Computed values

| Compound | Symmetry | Case | Theory | Result |
|---|---|---|---|---|
| LiSb(CO3)2 | R-3 | - | DFT-r2SCAN | cell volume per atom 10.7 Å^3/atom |
| As2Ga5PS3 | Pmm2 | - | DFT-HSE06 | calculated minimum direct band gap 2.06 eV |
| HNZr | P21/c | - | a learned potential, on a structure that the potential relaxed and DFT didn't | mean atomic volume of the structure optimised with a machine-learned potential and not with DFT 12.06 Å^3/atom; formation energy from a machine-learning potential on its own relaxed structure without DFT relaxation -1.070 eV atom⁻¹; ΔE_MLIP vs. competing phases (MLIP-relaxed, not DFT-relaxed) 208 meV per atom |
| Br4Cs3IMg | I4/mcm | - | DFT-r2SCAN | maximum phonon frequency ω_max at the Gamma point (no NAC) 316 1/cm; strongest Raman mode frequency 160 1/cm; Raman scattering efficiency of the strongest peak above 50 cm⁻¹ 40.6 10⁻⁹ per cm and steradian; total Raman dS/dΩ (non-LO modes with ω > 50 cm⁻¹) 94.5 10⁻⁹ per cm and steradian; strongest-peak-to-total Raman area ratio A_peak/A_total 43 % |
| LuCd3 intermetallic | Cmcm | - | DFT-r2SCAN | net magnetization 0.00 μ_B/atom |
| NbB2 (niobium diboride) | R-3m | - | PBEsol, at 300 K with vibrations | PBEsol volume at 300 K including vibrational effects 9.81 Å^3/atom |
| B6PbS12Sr2 | Cc | - | DFT-r2SCAN | cell volume per atom 22.2 Å^3/atom |
| LuSeCl | Pbcn | temperature: 300 | r²SCAN+D4 | maximum directional lattice thermal conductivity at 300 K from the Boltzmann transport equation with r2SCAN 6.01 W m⁻¹ K⁻¹; directionally averaged lattice thermal conductivity κl at 300 K for a monoisotopic composition (Peierls–Boltzmann equation, r2SCAN) 4.18 W m⁻¹ K⁻¹; four-phonon scattering fraction for heat-carrying modes at 300 K from the Boltzmann transport equation with r2SCAN 11 %; phonon mean free path at 50% cumulative lattice thermal conductivity at 300 K (BTE, r2SCAN) 58.6 nm |